{"formula": "anatase hafnia", "sg": "I4_1/amd", "xc": "HSE06@PBE", "calculated smallest direct gap [eV]": 6.558, "measured": "HfO2 (phase not stated): smallest direct gap = 5.9 eV"}
{"formula": "Ag2PbO2", "sg": "C2/c", "xc": "PBE", "energy of formation [eV per atom]": -0.5}
{"formula": "ordered Ge0.75Sn0.25", "sg": "P-3m1", "case": "(0001) in-plane biaxial strain of +0.8%", "xc": "PBEsol", "volume [Å³ per atom]": 26}
{"formula": "Fe2NiSn", "sg": "Ama2", "xc": "PBEsol", "density of states at the Fermi level [states/eV per atom]": 0.779, "spin polarisation near the Fermi level [%]": -27.90, "largest spin moment on one atom [μB]": 2.491}
{"formula": "Ni3SO6", "sg": "R3", "case": "spin-restricted", "xc": "PBE", "energy relative to the ferromagnetic start [meV per Ni atom]": 35.94}
{"formula": "In2GaAs3", "sg": "I-4m2", "case": "(001) in-plane biaxial strain of -2.4%", "xc": "LDA", "energy relative to the unstrained cell [meV/atom]": 8.702, "mean in-plane stress, positive in tension [GPa]": -2.298}
{"formula": "V2CSi", "sg": "R-3m", "case": "+2.25% biaxial strain in the (0001) plane, other dimensions held", "xc": "PBEsol", "mean Fermi velocity [10⁵ m/s]": 2.917, "energy relative to the unstrained cell [meV/atom]": 13.47, "mean in-plane stress, positive in tension [GPa]": 8.478}
{"formula": "ZnSnN2 (zinc tin nitride)", "sg": "R3m", "xc": "PBE", "volume [Å³ per atom]": 14}
{"formula": "HfCo6Ge3Si3", "sg": "P-6m2", "case": "+0.75% uniaxial strain along [11-20]", "xc": "PBEsol", "volume [Å³ per atom]": 12}
{"formula": "SnGeSi4", "sg": "C222", "xc": "PBEsol", "remark": "doubtful: the gap is so narrow that the bands may be inverted", "mean electron mass [electron masses]": 0.27}
{"formula": "ScInGa2O6", "sg": "R3", "xc": "PBE", "energy of formation [eV per atom]": -2.1}
{"formula": "RuSi2", "sg": "Fm-3m", "xc": "PBEsol", "density of states within about 0.2 eV of the Fermi level [states/eV per atom]": 0.732, "mean Fermi velocity [10⁵ m/s]": 5.773}
{"formula": "ordered Zn0.5Cd0.5Rh2O4", "sg": "F-43m", "xc": "MACE-MPA-0 (machine-learned potential)", "shear modulus (Hill average) [GPa]": 41.84, "Young's modulus (Hill average) [GPa]": 115.6, "elastic constant C11 [GPa]": 203.2, "elastic constant C12 [GPa]": 141.8, "elastic constant C44 [GPa]": 51.51}
{"formula": "ordered In2S1.5Te1.5", "case": "two-dimensional crystal", "xc": "PBE", "work function [eV]": 5.3}
{"formula": "ScHfIr4", "sg": "F-43m", "xc": "WC", "density of states within about 0.2 eV of the Fermi level [states/eV per atom]": 0.694}
{"formula": "Sc2MgCdIn2O8", "sg": "Pm", "xc": "PBEsol", "energy of formation [eV per atom]": -2.3}
{"formula": "Mg2TiSiO6", "sg": "R3", "case": "-2.4% uniaxial deformation along [11-20]", "xc": "PBEsol", "remark": "doubtful", "mean electron mass [electron masses]": 4.69}
{"formula": "Sc3GaAl2N6", "sg": "Amm2", "case": "-1.2% biaxial strain in the (100) plane", "xc": "r2SCAN", "volume [Å³ per atom]": 12}
{"formula": "InGaAl4N6", "sg": "Cm", "xc": "PBEsol", "remark": "doubtful", "hole mass (harmonic mean over directions) [m_e]": 0.808}
{"formula": "ZrVC2", "sg": "P4/mmm", "xc": "PBEsol", "resistivity times mean free path, ρλ (mean over directions) [10⁻¹⁶ Ω m²]": 10.47, "resistivity times mean free path, ρλ (in the basal plane) [10⁻¹⁶ Ω m²]": 12.56, "resistivity times mean free path, ρλ (along c) [10⁻¹⁶ Ω m²]": 7.861, "Poisson's ratio (Hill average)": 0.215, "longitudinal speed of sound in a polycrystal [km/s]": 8.862, "transverse speed of sound in a polycrystal [km/s]": 5.337}
{"formula": "La2ScTaO7", "sg": "Cmmm", "xc": "PBEsol", "hole mass (harmonic mean over directions) [m_e]": 1.263}
{"formula": "InGaTe2", "sg": "I4/mcm", "case": "+1.2% biaxial strain in the (001) plane", "xc": "PBEsol", "energy relative to the unstrained cell [meV/atom]": 1.255, "mean in-plane stress, positive in tension [GPa]": 0.616}
{"formula": "γ-Nb4N3", "sg": "I4/mmm", "case": "(001) in-plane biaxial strain of +2%", "xc": "PBEsol", "density of states within about 0.2 eV of the Fermi level [states/eV per atom]": 0.421, "energy relative to the unstrained cell [meV/atom]": 18.83, "mean in-plane stress, positive in tension [GPa]": 12.67}
{"formula": "GaInNSb", "sg": "R3m", "xc": "rev-vdW-DF2", "density [g/cm³]": 6.591, "mean distance to the nearest neighbour [Å]": 2.237, "lattice constant a [Å]": 3.210, "lattice constant c [Å]": 27.13, "mean distance from the In site to its first shell of neighbours [Å]": 2.283}